DFT results

CeFeSi (space group P4/nmm, no. 129)
functional: PBEsol
remark: doubtful
density of states within about 0.2 eV of the Fermi level: 1.278 states/eV per atom
spin polarisation near the Fermi level: 31.97 %